Computed values

With r2SCAN+rVV10, we obtain for tetragonal Be1 Hg3 Se4 [I-42m, tetragonal] an electrons' least distance to the next band, among the states near their edge of 2.14 eV, an electron mass in the lightest direction of 0.04 mₑ, an electron mass in the heaviest direction of 0.07 mₑ, a distance from the electrons' edge to the other spin's of 0.00 eV, an electrons' distance to the next band at their edge of 2.23 eV and a holes' least distance to the next band, among the states near their edge of 0.00 eV.

With r2SCAN+rVV10, we obtain for RaInAlSe4 [P4/nbm] an electrons' least distance to the next band, among the states near their edge of 1.80 eV, an electron mass in the lightest direction of 0.22 mₑ, an electron mass in the heaviest direction of 0.42 mₑ, a distance from the electrons' edge to the other spin's of 0.00 eV, an electrons' distance to the next band at their edge of 2.02 eV and a holes' least distance to the next band, among the states near their edge of 0.00 eV.

With r2SCAN+rVV10, we obtain for rhombohedral Al1 Cd1 S1 Sb1 [R3m, rhombohedral] an electrons' least distance to the next band, among the states near their edge of 1.94 eV, an electron mass in the lightest direction of 0.14 mₑ, an electron mass in the heaviest direction of 0.21 mₑ, a distance from the electrons' edge to the other spin's of 0.00 eV, an electrons' distance to the next band at their edge of 2.02 eV and a holes' least distance to the next band, among the states near their edge of 0.00 eV.

Calculations on tetragonal In2 S2 Te1 [I4_1md, tetragonal] with r2SCAN+rVV10 yield an electrons' least distance to the next band, among the states near their edge of 0.55 eV, an electron mass in the lightest direction of 0.25 mₑ, an electron mass in the heaviest direction of 0.25 mₑ, a distance from the electrons' edge to the other spin's of 0.00 eV, an electrons' distance to the next band at their edge of 0.64 eV and a holes' least distance to the next band, among the states near their edge of 0.00 eV.

With r2SCAN+rVV10, we obtain for BiScS3 [Pnma] an electrons' least distance to the next band, among the states near their edge of 0.38 eV, an electron mass in the lightest direction of 0.27 mₑ, an electron mass in the heaviest direction of 0.71 mₑ, a distance from the electrons' edge to the other spin's of 0.00 eV, an electrons' distance to the next band at their edge of 0.47 eV and a holes' least distance to the next band, among the states near their edge of 0.00 eV.

With r2SCAN+rVV10, we obtain for SrInAlSe4 [P4/nbm] an electrons' least distance to the next band, among the states near their edge of 2.08 eV, an electron mass in the lightest direction of 0.17 mₑ, an electron mass in the heaviest direction of 0.42 mₑ, a distance from the electrons' edge to the other spin's of 0.00 eV, an electrons' distance to the next band at their edge of 2.27 eV and a holes' least distance to the next band, among the states near their edge of 0.00 eV.

With r2SCAN+rVV10, we obtain for cubic Cd3 S4 Zn1 [P-43m, cubic] an electrons' least distance to the next band, among the states near their edge of 1.99 eV, an electron mass in the lightest direction of 0.17 mₑ, an electron mass in the heaviest direction of 0.17 mₑ, a distance from the electrons' edge to the other spin's of 0.00 eV, an electrons' distance to the next band at their edge of 2.07 eV and a holes' least distance to the next band, among the states near their edge of 0.00 eV.

With r2SCAN+U+rVV10, we obtain for hexagonal SrNiO3 [P6_3/mmc, hexagonal] an electrons' least distance to the next band, among the states near their edge of 0.00 eV, an electron mass in the lightest direction of 1.24 mₑ, an electron mass in the heaviest direction of 1.93 mₑ, a distance from the electrons' edge to the other spin's of 0.00 eV, an electrons' distance to the next band at their edge of 0.24 eV and a holes' least distance to the next band, among the states near their edge of 0.25 eV.